First-principles data

With GLLB-SC, we obtain for SnCdO2 (space group P4/nmm, No. 129) (under 2 GPa pressure) a hole eff. mass (directional harmonic avg.) of 0.819 m0. Calculations on GaIn2BN4 (space group P3m1) with GGA-PBE yield a hole eff. mass (directional harmonic avg.) of 0.286 m0. Calculations on PbSi5C3Ge3 (space group P3m1, No. 156) with r²SCAN yield a DOS near EF (about ±0.4 eV) of 0.269 states/eV per atom. Calculations on Ru3IrO8 (space group Cmmm) (+2% biaxial strain in the (010) plane) with GFN1-xTB (tight binding) yield a mean atomic volume of 11 A^3/atom. Calculations on an atomically thin sheet of ordered WS1.5Se0.5 (+1% uniaxial strain along the shortest lattice vector) with GGA-PBE yield a transverse in-plane strain ε_trans of -0.212 %. With rVV10, we obtain for an atomically thin sheet of ordered W0.5Mo0.5O3 (biaxial strain ε∥ = +2%) (remark: doubtful) a CBM depth below vacuum of 7.4 eV. With SevenNet-0 (machine-learned potential), we obtain for ordered Mg0.5Zn0.5O (space group Pm, No. 6) a mean atomic volume of 13 A^3/atom. With mBJ, we obtain for BaPbSn2O6 (space group Cm) (remark: doubtful) a hole eff. mass (directional harmonic avg.) of 1.998 m0. With GGA-PBE, we obtain for Mg3Cd3SeTe5 (space group P3m1) (+4.5% shear strain between [11-20] and [1-100]) a hole eff. mass (directional harmonic avg.) of 0.304 m0, an energy difference ΔE with respect to the unstrained lattice of 2.726 meV atom⁻¹ and a τ of 0.570 GPa. With PBE+D3(BJ), we obtain for ordered W0.5Mo0.5S1.75Se0.25 (space group Pm, No. 6) (biaxially strained by -0.8% in the (001) plane) a computed bandgap energy of 0.8 eV. Calculations on As2S3 (space group P-1, No. 2) (-2.25% uniaxial strain parallel to [100]) with LDA yield a hole eff. mass (directional harmonic avg.) of 1.342 m0. With GW (G0W0@PBE), we obtain for CdTe (space group P6_422, No. 181) a computed bandgap energy of 0.7 eV. Experiment gives CdTe (F-43m) a band gap of 1.47 eV (direct). With RPBE+U, we obtain for CuNaH2S2 (space group Pccm, No. 49) a computed bandgap energy of 2.4 eV. Calculations on an atomically thin sheet of NbNaCl6 (biaxial strain ε∥ = -3%) with r2SCAN+D3(BJ)-ATM yield a computed Eg (direct) of 2.583 eV. Calculations on Al2Zr4CO (space group P-31m, No. 162) with MACE-MPA-0 (machine-learned potential) yield a G_VRH of 66.96 GPa, a VRH-averaged elastic modulus E of 169.9 GPa, a highest zone-center phonon frequency of the computed cell of 557.2 1/cm and a total energy with respect to the P-3m1-ordered phase of -29.30 meV atom⁻¹. Calculations on IrSb3 (space group Im-3) (-0.8% uniaxial strain along [111]) with PBE0@PBE (remark: doubtful: the smearing may have much effect on the result) yield a computed Eg (direct) of 1.142 eV.